First-principles data

[DFT-PBEsol] zinc hexafluorostannate (Fm-3m): formation energy = -2.41 eV per atom
[DFT-r2SCAN] MnFeCo6B4 (Amm2): average volume per atom = 8.8 Å³/atom
[DFT-r2SCAN] YAgCu (I4mm): formation energy = -0.21 eV per atom
[DFT-PBEsol] Mg2Cd2SSe3 (P3m1), under biaxial strain of -1% in the (11-20) plane: lowest optical phonon frequency at Γ (imaginary shown as negative) = 29.68 cm⁻¹
[SCAN] LaCu2P2 (I4/mmm): mean density of states in a window of roughly ±0.2 eV centred on EF = 0.310 states/eV per atom
[DFT-HSE06] Ga3AlSbAs3 (Pmm2): calculated minimum direct band gap = 1.058 eV, hole effective mass mh* harmonically averaged over directions = 0.158 m0
[DFT-r2SCAN] MnCo4Tl2In (Pmmm): mean density of states in a window of roughly ±0.2 eV centred on EF = 0.497 states/eV per atom, spin polarisation of the electronic states near the Fermi level = -35.09 %, maximum local spin moment = 3.792 Bohr magnetons
[LAK] Ti3AlC (Pm-3m): formation energy = -0.65 eV per atom